Simulation summary

SnPd12Y3 (space group P4/mmm) by r²SCAN => ε″ (interband, 3 eV) 18, ε″ (interband, 5 eV) 9.5